DFT results

We ran r2SCAN + spin-orbit coupling on antiperovskite Sc3TlC (remark: The undoped crystal's own electrons and holes change the coefficient by 10 μV/K or more up to 10²⁰ per cm³ at 300 K, up to 10²⁰ at 600 K and up to 10²¹ at 900 K, and the second set's often at heavier doping and lower temperature too. Those values, of which some even have their sign reversed, hang on the overlap, and on giving electrons and holes the same relaxation time. r2SCAN can close a real gap. HSE06 gives these bands no gap) and found that its intrinsic electron or hole concentration at 300 K is 5.3e+19 cm^-3, its intrinsic electron or hole concentration at 600 K is 1.4e+20 cm^-3 and its intrinsic electron or hole concentration at 900 K is 2.8e+20 cm^-3.
We ran r2SCAN + spin-orbit coupling on spinel HgAl2Se4 (remark: The undoped crystal's own electrons and holes change the coefficient by 10 μV/K or more up to 10¹⁸ per cm³ at 900 K, and the second set's often at heavier doping and lower temperature too. Those values hang on the gap, and on giving electrons and holes the same relaxation time. r2SCAN usually makes a gap too narrow. HSE06 gives these bands a gap of 1.27 eV) and found that its intrinsic electron or hole concentration at 600 K is 5.6e+15 cm^-3 and its intrinsic electron or hole concentration at 900 K is 1.8e+17 cm^-3.
When Ba3AlP3 (Cmce) is calculated with r2SCAN + spin-orbit coupling (remark: The undoped crystal's own electrons and holes change the coefficient by 10 μV/K or more up to 10¹⁸ per cm³ at 900 K, and the second set's often at heavier doping and lower temperature too. Those values hang on the gap, and on giving electrons and holes the same relaxation time. r2SCAN usually makes a gap too narrow. HSE06 gives these bands a gap of 1.31 eV), the intrinsic electron or hole concentration at 600 K is 1.3e+16 cm^-3 and the intrinsic electron or hole concentration at 900 K is 5.6e+17 cm^-3.
We ran HSE06 + spin-orbit coupling on Zr2FePdSb2 (I-42d) and found that its intrinsic electron or hole concentration at 600 K is 4.8e+15 cm^-3 and its intrinsic electron or hole concentration at 900 K is 3.7e+17 cm^-3.